Computed values

Al2CoHf [P4/mmm, #123], substitutional tantalum on the hafnium site (Ta_Hf), 1 out of 8 by optB86b-vdW → mean density of states in a window of roughly ±0.4 eV centred on EF 0.631 states/eV per atom, spin polarization ratio near the Fermi energy -2.68 %, maximum local spin moment 0.398 μ_B
Cu9SbAs2S12 [I-42m, #121] by r2SCAN+SOC → mean density of states in a window of roughly ±0.4 eV centred on EF 0.206 states/eV per atom
trivanadium tetrasulfide [P6_3/m, #176] by DFT (LDA) → mean density of states in a window of roughly ±0.4 eV centred on EF 0.607 states/eV per atom
LaGe3 [R-3m, #166], substitutional silicon on the germanium site (Si_Ge) (12-fold site), doped with 11.1% silicon by r2SCAN+D3(BJ) → mean density of states in a window of roughly ±0.4 eV centred on EF 0.390 states/eV per atom
Pd2LaMg10 [P-1, #2], neutral missing magnesium atom (v_Mg) (8-fold site), periodic cell with 26 atoms by AM05 → mean density of states in a window of roughly ±0.4 eV centred on EF 0.508 states/eV per atom
Ga3InAsSb3 [Cm, #8] by HISS → mean density of states in a window of roughly ±0.4 eV centred on EF 0.338 states/eV per atom
Ga4CuPt3Y2 [C222, #21] by DFT-PBEsol → mean density of states in a window of roughly ±0.4 eV centred on EF 0.527 states/eV per atom
Pt2Ru3La8 [P-1, #2], neutral lanthanum antisite on the ruthenium site (La_Ru) (7-fold site), periodic cell with 26 atoms by optB88-vdW → mean density of states in a window of roughly ±0.4 eV centred on EF 0.895 states/eV per atom
InAu4P10 [R3m, #160] by DFT (r2SCAN) → mean density of states in a window of roughly ±0.4 eV centred on EF 0.262 states/eV per atom
Ta2AlC MAX phase [P63/mmc], Ti substituting for Ta, 1 in 16 by hybrid DFT (HSE06) → mean density of states in a window of roughly ±0.4 eV centred on EF 0.250 states/eV per atom
AlZnLa [P4/nmm, #129], substitutional indium on the aluminum site (In_Al), 1 out of 8 by HSEsol → mean density of states in a window of roughly ±0.4 eV centred on EF 0.631 states/eV per atom
ZnSc3O [P6_3/m, #176], neutral missing oxygen atom (v_O), periodic cell with 30 atoms by HISS → mean density of states in a window of roughly ±0.4 eV centred on EF 0.680 states/eV per atom
AgCuZn2 [Imma, #74] by DFT (LDA) → mean density of states in a window of roughly ±0.4 eV centred on EF 0.256 states/eV per atom
Ti2In [I4/mmm], Zr substituting for Ti, 1 in 18 by DFT-PBEsol → mean density of states in a window of roughly ±0.4 eV centred on EF 1.006 states/eV per atom
Ni4PtHf [F-43m, #216], substitutional cobalt on the platinum site (Co_Pt), 1 out of 4 by PBEsol+SOC (remark: doubtful: the run may have ended in a false, metastable or unconverged electronic or spin state) → mean density of states in a window of roughly ±0.4 eV centred on EF 1.274 states/eV per atom, net spin magnetic moment per cell 0.001 μ_B, maximum local spin moment 0.004 μ_B
Al4CuMo [I4/mmm, #139], neutral missing molybdenum atom (v_Mo), periodic cell with 24 atoms by DFT (r2SCAN) → mean density of states in a window of roughly ±0.4 eV centred on EF 0.331 states/eV per atom